## a bilayer of GaSe-type Ga2SSe (Se-Ga-Ga-S from the bottom) on PtSe2 in AbC BaaB stacking, sites lettered from the bottom, anions in capitals, strained to a common lattice
DFT-LDA results
remark: not checked against measurements
energy relative to AbC AccA stacking: -3.68 meV per unit cell
vertical separation between the closest atomic planes of neighboring layers: 2.952 Å
Δφ (electrostatic potential in vacuum, above minus below): -92.1 mV
rigid-layer shear mode frequency: 16.7 1/cm
interlayer breathing frequency ωLB in the rigid-layer model: 27.7 1/cm

## single Al adatom at an A-type step on Al(111) with W in every other edge site
transition-state theory on r2SCAN+rVV10 with PBEsol's prefactor results
remark: this method missed its lab check on barriers; the search for paths was incomplete; the adatom is metastable, as it's lower once it enters or rearranges the surface; probably depends on the cell's size; the slab's magnetism may be an artefact; the added element's arrangement is assumed
periphery-diffusion hopping rate per path along the foot of the step at 25 °C: 4.9e-05 s⁻¹
periphery-diffusion hopping rate per path along the foot of the step at 100 °C: 0.13 s⁻¹
periphery-diffusion hopping rate per path along the foot of the step at 250 °C: 1100 s⁻¹
periphery-diffusion hopping rate per path along the foot of the step at 400 °C: 170000 s⁻¹

## zinc monoselenide (ZnSe), In on the Zn site paired with H in an interstitial position, charge 0, C3v symmetry, local vibrational mode: the highest of 2, mainly a stretch of In-H
RPBE at r2SCAN's lattice results
vibrational wavenumber in the harmonic approximation using a cell with 64 sites and a single k point: 1466 1/cm

## β-phase Si3N4(0001) at coverages of 6.0 OH nm⁻² and 6.0 NH nm⁻², reaction O-H* + WF6 → O-WF5* + HF (first ligand exchange), 1.50 nm² supercell
transition-state theory on rev-vdW-DF2//r2SCAN+rVV10 results
remark: r2SCAN+rVV10 missed its lab check on barriers; a lower path may exist
log10(r/s⁻¹) per free site from the gas at 1 Torr and 100 °C: -8.2
log10(r/s⁻¹) per free site from the gas at 1 Torr and 200 °C: -6.3
log10(r/s⁻¹) per free site from the gas at 1 Torr and 300 °C: -5.1
log10(r/s⁻¹) per free site from the gas at 1 Torr and 400 °C: -4.2